DFT results

[LDA] ClKPTi (#160): net magnetic moment = 0.24 μB/atom
[PBEsol] EuGeN2 (#156): net magnetic moment = 1.68 μB/atom
[r²SCAN] CoPd (P-6m2), +0.75% uniaxial strain along [0001]: net magnetic moment = 1.16 μB/atom; vs observed: unstrained CoPd (Fm-3m): saturation moment per atom 1.16 μB (extrapolated to 0 K and infinite field, magnetic induction)
[HSE06] LiDySe2 (R-3m): net magnetic moment = 1.25 μB/atom
[PBE] Y3NiB7 (Cmcm): net magnetic moment = 0.00 μB/atom
[PBE] Na2CoRuO4 (sodium cobalt ruthenium oxide) (#12), +2.4% biaxial strain in the (100) plane: net magnetic moment = 0.60 μB/atom
[PBE] HfVP2 (hafnium vanadium phosphide) (#44): net magnetic moment = 0.14 μB/atom
[PBE] Ba2TiFeO6 (P4/mmm): net magnetic moment = 0.34 μB/atom
[PBE] intermetallic Fe8Co7Ni (#123), +0.5% biaxial strain in the (001) plane: net magnetic moment = 2.24 μB/atom
[HSE06] ilmenite-type MnO3Sn, -2.25% biaxial strain in the (0001) plane: net magnetic moment = 0.00 μB/atom
[mBJ] K3FeF6 (potassium iron fluoride) (#225): net magnetic moment = 0.50 μB/atom
[PBE] intermetallic Ca2FeMoBi4 (#115), at 1.5 GPa: net magnetic moment = 0.32 μB/atom